Computed values

PET-MAD-S 1.6 (machine-learned potential) predicts that the (100) surface of Cd2ZnSeTe2 (space group I-4m2, no. 119) (8.8-Å-thick slab) has a specific surface energy of 0.32 J/m^2.
GGA-PBEsol gives the (0001) surface of Ir (space group P63/mmc) (11.1 Å film) a specific surface energy of 2.72 J/m^2.
r2SCAN+rVV10 predicts that the (110) surface of Zr3ZnN (space group Cmcm) (12.7 Å film) has a specific surface energy of 2.37 J/m^2.
SG4 predicts that the (110) surface of Co4AgAl5 (space group P4/mmm, no. 123) (4.0-Å-thick slab) (remark: doubtful: it includes the strain energy of another functional's geometry) has a specific surface energy of 2.27 J/m^2.
r²SCAN predicts that the (110) surface of Zr5RuFe4 (space group P4/mmm) (4.5 Å film) has a specific surface energy of 1.75 J/m^2.
r2SCAN+rVV10 predicts that the (010) surface of LaY5Sb6 (space group C2/m) (13.1 Å film) (remark: doubtful: it includes the strain energy of another functional's geometry) has a specific surface energy of 1.30 J/m^2.
HSE predicts that the (101) surface of TaV2W3 (space group P4/mmm, no. 123) (11.8-Å-thick slab) (remark: doubtful: it includes the strain energy of another functional's geometry) has a specific surface energy of 3.30 J/m^2.
HSE gives the (100) surface of VPt4Pd2 (space group C2/m, no. 12) (8.6-Å-thick slab) (remark: doubtful: it includes the strain energy of another functional's geometry) a specific surface energy of 2.03 J/m^2.
PET-OMat-S (machine-learned potential) gives the (11-20) surface of RuRh2Pd (space group R-3m, no. 166) (8.0-Å-thick slab) a specific surface energy of 2.24 J/m^2.
r2SCAN+rVV10 gives the (001) surface of MgFeF4 (space group C2/c, no. 15) (3.6-Å-thick slab) (remark: doubtful: it includes the strain energy of another functional's geometry) a specific surface energy of 0.69 J/m^2.
r²SCAN predicts that the (11-20) surface of Rb2MgFeH6 (space group P-3m1, no. 164) (11.9-Å-thick slab) has a specific surface energy of 0.36 J/m^2.
HSEsol+SOC gives the (11-20) surface of BaCaAu2As2 (space group P-3m1, no. 164) (11.1-Å-thick slab) (remark: doubtful: it includes the strain energy of another functional's geometry) a specific surface energy of 0.86 J/m^2.